Formula & Symmetry & System & Method & Remark & Result \\
\hline
hafnium mononitride (HfN) & No. 225 & free-standing [110] nanowire (d = 1.05 nm), Hf$_{12}$N$_{12}$ per period, 24 atoms in total & r²SCAN & - & proportion of bulk bonds up to 2.7 Å long missing from the unrelaxed as-cut structure 21 %; fraction of undercoordinated atoms in the ideal bulk-cut structure 58 % \\
Ge(100)-(2×1), with one H on each dimer atom, after adsorbing 6.3 O per nm² & - & 1.28 nm² cell & r2SCAN+rVV10 & a rebuilt layer, which a real surface needn't reach; this method missed its lab check on level shifts & vacuum level offset between the modified and unmodified surfaces (modified minus unmodified), referenced to the bulk-like region of the slab 0.71 eV \\
MgCp2 adsorbed on bare wurtzite ZnO(10-10) & - & molecular adsorption, coverage 0.75 nm⁻² & rev-vdW-DF2//r2SCAN+rVV10 & not checked against measurements; partly dissociated, with a bond stretched by over 18% & adsorbate binding energy E$_b$ (more negative = stronger binding) -2.87 eV \\
wurtzite-type AlN containing Hf at 6.25% of cation sites and charge-balancing cation vacancies at 2.08% of cation sites & - & biaxially strained (+2%) (0001) film, single Al$_{44}$Hf$_3$N$_{48}$ SQS, coherent polarization reversal through the layered hexagonal phase & HSE06 on r2SCAN+rVV10 geometries & not checked against measurements & ferroelectric switching barrier 223.1 meV per formula unit \\
slab model of the orthorhombic Pca21 HfO$_2$ (100) surface (free-standing, 4 cation layers) & - & top and bottom surfaces each with 2 adsorbed H$_2$O per 25 Å² cell, polar direction c & r2SCAN+rVV10 & not checked against measurements & excess energy over the bulk monoclinic (P21/c) polymorph and free H$_2$O molecules at 0 K 23.7 meV per cation \\
NH$_2$ on EtCp-precovered Ru(10$\bar{1}$5) (1.8 EtCp/nm²) & - & simulation cell of 1.69 nm² in the surface plane & RPBE//rev-vdW-DF2 & the same calculation in rev-vdW-DF2 missed its lab check on clean surfaces & formation energy referenced to gas-phase NH$_3$ and H$_2$ -0.57 eV \\
rock salt GaN with Mg on 4.17% of the cation sites and Ge on 4.17% of the cation sites & - & stress-free, one quasi-random Ga44Mg2Ge2N48 cell & r2SCAN+rVV10 & the same calculation in HSE06 missed its lab check & calculated band-gap energy (counting any defect levels) 1.05 eV \\
wz-CdSe (P6_3mc) with 1.39% I substitution on the Se sublattice, 2.4×10²⁰ cm⁻³ & - & non-SOC calculation, ordered array of charge-neutral dopants, undoped r2SCAN+rVV10 cell parameters & TASK on r2SCAN geometries & the same calculation in HSE06 missed its lab check & c-axis electron conductivity mass of the pristine host under equivalent rigid-band n-type doping 0.252 m0; in-plane (⊥ c) electron optical mass for the rigid-band host at equal carrier concentration 0.288 m0 \\